DFT results

## LiScO2 (Pnma)
DFT (PBEsol) results
mean atomic volume: 11.5 Å^3/atom

## YInP2 (P4/mmm)
SevenNet-l3i5 (machine-learned potential) results
stiffness matrix element C44: 17.85 GPa
Poisson's ratio (Hill): 0.337
isotropic aggregate V_P: 4.857 km s⁻¹
transverse sound velocity v_t of the polycrystalline aggregate: 2.408 km s⁻¹
Θ_D (elastic): 286.5 K

## GaN, +0.5% uniaxial strain parallel to [11-20]
GW (G₀W₀@PBE) results
computed electronic band gap: 3.01 eV
experiment: unstrained GaN (hexagonal, P63mc): band gap 3.4 eV

## YInN2 (P4/mmm), +2% biaxial strain in the (001) plane
PET-OMat-S (machine-learned potential) results
mean atomic volume: 14.4 Å^3/atom

## HT-clinoenstatite MgSiO3, +1% isotropic strain within the (010) plane
HSE06@PBE results
computed smallest valence-to-conduction band gap at the same k-point: 6.501 eV
experiment: unstrained MgSiO3 (enstatite, Pbca): band gap 8.8 eV (300 K, normal-incidence specular reflectance)

## CsTlBr3 (Fm-3m), on the lattice of CsTlCl3
revPBE results
remark: doubtful
DOS near E_F (about ±0.4 eV): 0.170 states/eV per atom

## Cu3CoN (R3m), on the lattice of Ni3CoN
DFT (PBE) results
average nearest-neighbor distance: 1.756 Å
mean radius of the first coordination shell around the copper site: 1.811 Å

## GaGe2SbTe5 (P3m1)
rVV10 results
DOS near E_F (about ±0.2 eV): 0.328 states/eV per atom

## ZnSe
DFT (PBEsol) results
Poisson's ratio (Hill): 0.307
isotropic aggregate V_P: 4.400 km s⁻¹
transverse sound velocity v_t of the polycrystalline aggregate: 2.322 km s⁻¹
Θ_D (elastic): 274.0 K
experiment: Poisson's ratio 0.28 (polycrystal, CVD), longitudinal speed of sound 4.27 km/s (298 K), transverse speed of sound 2.46 km/s, Debye temperature 270 K (calorimetric, T to 0 limit, from fit to heat capacity data)

## TlTi5S8 (C2/m), -1.2% isotropic strain within the (001) plane
r2SCAN meta-GGA results
largest S–ligand distance in the first coordination shell: 2.519 Å
strain perpendicular to the (001) plane: 1.090 %

## V2NbTa2C5 (Immm)
DFT (PBE) results
computed electronic band gap: 0.00 eV

## BaSrTi2O6 (Fm-3m), +1% biaxial strain in the (001) plane
r2SCAN meta-GGA results
mean atomic volume: 12.6 Å^3/atom

## ordered PbHf0.5Ti0.5O3 (P4/mmm)
SevenNet-l3i5 (machine-learned potential) results
remark: without LO-TO splitting
highest phonon wavenumber at q = 0 (without LO–TO splitting): 722 cm^-1

## AgCrWS4 (P2/m)
DFT (PBE) results
a: 5.696 Å
b lattice parameter: 3.326 Å
cell parameter along the c axis: 7.648 Å
theoretical density: 5.463 g/cm³
average nearest-neighbor distance: 2.380 Å
conventional unit-cell parameter β: 98.16 deg

## TaVO5 (Pmc21)
r2SCANh results
computed smallest valence-to-conduction band gap at the same k-point: 2.887 eV

## Ta4S3Se5 (Pm), -1% biaxial strain in the (001) plane
PBE+D3(BJ) results
E(ε) − E(0): 3.500 meV per atom
avg. in-plane stress (+ = tension): -2.360 GPa